First-principles data

According to LAK on r2SCAN geometries, an O atom (bonded to 1 Ga and 3 Zn; to 2 In, 1 Ga and 1 Zn without the defect; 3.64 Å from the defect) at an O vacancy holding one H (charge +1; as H on metal; the missing O was bonded to 1 Ga and 2 Zn; nearest metals Zn at 1.9 Å, Zn at 2.1 Å, Ga at 2.1 Å, Zn at 2.8 Å and In at 3.3 Å) in InGaZnO₄ (amorphous) (remark: such values missed their lab check; a learned potential made the glass; includes a lasting rearrangement of the glass; the sign means little, as η is near 1) has a quadrupole coupling C_Q of ¹⁷O of -2.78 MHz.

At the ωB97M-V//ωB97X-D3(BJ) level, the gas-phase oxidative addition Rh(C2H4)(acac) + H2O → RhH(C2H4)(acac)(OH) (acac: acetylacetonate) shows a Eckart tunneling factor at the highest transition state (100 °C) of 1.9, a Eckart tunneling factor at the highest transition state (200 °C) of 1.5, a Eckart tunneling factor at the highest transition state (300 °C) of 1.3 and a Eckart tunneling factor at the highest transition state (400 °C) of 1.2.

At the ωB97X-D3(BJ) level, gaseous WF6⁻ (doublet, anion of: tungsten hexafluoride) shows a shortest W-F distance (center to ligand) of 1.898 Å, a longest W-F distance (center to ligand) of 1.918 Å, a smallest F-W-F angle of 87 degrees and a largest F-W-F angle of 180 degrees.

According to LAK on r2SCAN geometries, an O atom (bonded to 1 Ga and 3 Zn; 3.34 Å from the defect) at interstitial H (charge -1; as H on metal; nearest metals Zn at 1.7 Å, Zn at 1.9 Å, Ga at 2.4 Å, Ga at 3.2 Å and Zn at 3.3 Å) in non-crystalline Ga-Zn oxide of metal composition Ga:Zn = 1:1 (remark: such values missed their lab check; a learned potential made the glass; usually not the lowest form at this charge) has a quadrupole coupling C_Q of ¹⁷O of 3.90 MHz.

At the HSE06 level, As(Al) in sapphire (Al₂O₃) (charge -3, spin 1/2, about C1 symmetry, nucleus: Al with 6 O at 1.83 to 1.98 Å, 4.56 Å from the atom with the most spin) (remark: this charge is never the stable one; the isotropic part lacks core polarization) shows a principal ²⁷Al hyperfine value (smallest in size) of 21.8 MHz, a principal ²⁷Al hyperfine value (middle in size) of 22.0 MHz and a principal ²⁷Al hyperfine value (largest in size) of 25.8 MHz.

According to r2SCAN, fluorine at the coincidence-lattice interface of tungsten (110) with the nitrogen-terminated (111) face of TiN (most stable site, one solute atom per 0.99 nm², matched at 14:13 surface cells, rotated by 0.8°, TiN strained by 0.8% and -2.2%) (remark: an idealized interface, with no sites tried inside the TiN) has a shortest F-W distance from the solute of 2.07 Å, a shortest F-N distance from the solute of 2.59 Å, a Bader charge of the F solute of -0.75 e and a Voronoi volume of the F solute of 14.1 Å³.

According to r2SCAN+rVV10//rev-vdW-DF2, the surface reaction IrF_ad → Ir_ad + F_ad on C/Ir(111) (C precoverage 3.9 atoms nm⁻²) (1.03 nm² cell) (remark: this method puts whole depositions too far uphill; the search may have missed a lower arrangement of the layer) has a reaction energy (each species adsorbed separately) of 1.38 eV.

At the LAK on r2SCAN geometries level, an In atom (bonded to 5 O; to 6 O without the defect; 2.41 Å from the defect) at an O vacancy holding one H (charge +1; as H on metal; the missing O was bonded to 2 In and 2 Zn; nearest metals Zn at 2.0 Å, In at 2.1 Å, In at 2.4 Å, Zn at 2.6 Å and Zn at 3.1 Å) in amorphous InGaZnO_x (In/Ga/Zn molar ratio 3/1/1) (remark: such values missed their lab check, which had only other elements; a learned potential made the glass) shows a quadrupole coupling C_Q of ¹¹⁵In of 295 MHz.

According to HSE06, Oᵢ in HfZrO₄ [Pc] (an ordered alloy, in its lowest form at each charge) (remark: not checked against measurements) has a transition level above valence band (0/-2) of 2.33 eV, a pressure coefficient of the transition level's height above the valence band (0/-2) of 1 meV/GPa and a pressure coefficient of the transition level's depth below the conduction band (0/-2) of 9 meV/GPa.

According to LDA, wurtzite GaN containing 41.7 at.% scandium relative to total cations (stress-free, one quasi-random Ga28Sc20N48 cell) has a lattice constant a of 3.303 Å and a lattice constant c of 5.125 Å.

According to B2GP-PLYP-D3(BJ)//ωB97X-D3(BJ), gaseous GeH3(SMe) (name: (methanethiolato)germane) (remark: not checked against measurements; the ion is at best metastable) has an adiabatic electron affinity of -0.35 eV and an anion vertical detachment energy of 1.23 eV.

According to LDA, a rutile TiO₂ supercell (8 formula units) with 1 Ga and 1 V substituting for Ti atoms (lowest arrangement found, stress-free, space group P1, the ideal rutile cell's axes a ≤ b, single domain at 0 K and fixed strain) (remark: the same calculation in r2SCAN+rVV10 missed its lab check; the cell is polar, so this may be a frozen ferroelectric's response; undoped rutile TiO2 comes out much too soft) has a lowest principal static permittivity of 52.5, a middle principal static permittivity of 66.2 and a highest principal static permittivity of 79.5.